DFT (r2SCAN) predicts that Mg2Sn3 (R-3m) has a ΔE_f of 0.0 eV/atom. DFT (LDA) predicts that β-CN2Sr (R-3m, rhombohedral) has a ΔE_f of -1.0 eV/atom. When CN2Sr (phase not stated) is measured, the formation enthalpy is -72.5 kcal/mol (298 K). PBEsol+D3(BJ) predicts that Ca6OSn2 (Fm-3m, cubic) (remark: doubtful: it includes the strain energy of another functional's geometry) has a ΔE_f of -1.2 eV/atom. PET-OMAD-S (machine-learned potential) gives Al4AsP2Sb (R3m, rhombohedral) a ΔE_f of -0.4 eV/atom. MS1 predicts that CdLi2Se3SiTe (Cm, monoclinic) has a ΔE_f of -0.8 eV/atom. r2SCAN+rVV10 predicts that MoWS6 (P4cc) (remark: doubtful: it includes the strain energy of another functional's geometry) has a ΔE_f of -0.5 eV/atom. DFT-PBEsol gives Br6MnPt (R-3, rhombohedral) a ΔE_f of -0.5 eV/atom. DFT-PBEsol predicts that RbNbO3 (R3m) has a ΔE_f of -2.6 eV/atom. optB88-vdW gives CaPtN (P42/mmc) a ΔE_f of -0.9 eV/atom. DFT (LDA) predicts that AsMg2O6Sb (Cmcm, orthorhombic) (remark: doubtful: it includes the strain energy of another functional's geometry) has a ΔE_f of -2.2 eV/atom. rev-vdW-DF2 gives AsFe4P (Imma, orthorhombic) (remark: not the ground state; doubtful: it includes the strain energy of another functional's geometry) a ΔE_f of -0.2 eV/atom. RPA@r2SCAN predicts that La2CoSn (R3m) has a ΔE_f of -0.3 eV/atom. vdW-DF-C09 predicts that TiCuIn (P63/mmc) has a ΔE_f of -0.1 eV/atom. PET-OMat-S (machine-learned potential) predicts that Pt5AlSi (P4/mmm) has a ΔE_f of -0.7 eV/atom. rVV10 gives S3Se2Te3Zr4 (P3m1, trigonal) a ΔE_f of -1.1 eV/atom. r2SCAN+rVV10 gives HfPd2TiW2 (Imm2, orthorhombic) a ΔE_f of 0.0 eV/atom. PET-OMAD-S (machine-learned potential) predicts that AuSiTiZn (Pmmm, orthorhombic) has a ΔE_f of -0.4 eV/atom. DFT (LDA) gives Co2NiPtRu2 (P4/mmm, tetragonal) (remark: doubtful: it includes the strain energy of another functional's geometry) a ΔE_f of 0.3 eV/atom. optB86b-vdW gives CaIrPtSi2 (I-4m2, tetragonal) a ΔE_f of -0.9 eV/atom. PET-MAD-S 1.6 (machine-learned potential) gives Hf3Ir2Mo (Cmmm, orthorhombic) a ΔE_f of -0.8 eV/atom. DFT (LDA) gives Ga2AlAsTe3 (Cm) a ΔE_f of -0.3 eV/atom. DFT (r2SCAN) gives Rh9Ti2V (P-3m1, trigonal) a ΔE_f of -0.6 eV/atom. DFT (LDA) predicts that As2CdGe (P-4m2, tetragonal) has a ΔE_f of 0.0 eV/atom. Experiment gives As2CdGe (I-42d) a formation enthalpy of -64.8 kJ/mol. DFT (LDA) gives AgCo2Ru (P3m1, trigonal) (remark: doubtful: it includes the strain energy of another functional's geometry) a ΔE_f of 0.4 eV/atom.